{"compound": "HBr adsorbed on a free monolayer of WS2", "system": "coverage 0.72 per nm², intact", "method": "RPBE-D3//r²SCAN+rVV10", "remark": "not checked against measurements", "adsorption energy (negative if bound) [eV]": -0.22}
{"compound": "interstitial Mg in amorphous LaAlO3", "system": "q = +2 e, averaged over the simulation cells", "method": "r²SCAN+rVV10 on r²SCAN geometries", "remark": "not checked against measurements; a learned potential made the glass; a lower path may be missing", "barrier to migrate 10 Å from its lowest site [eV]": 2.86}